Calculated properties

Crystal & Space group & Case & Functional & Average outward movement of the atoms coordinating the defect site [Å] & Maximum host-atom displacement [Å] \\
\hline
TaNbW2S8 & Imm2 & neutral W vacancy, 24-atom cell & PBE+D3(BJ) & 0.028 & 0.432 \\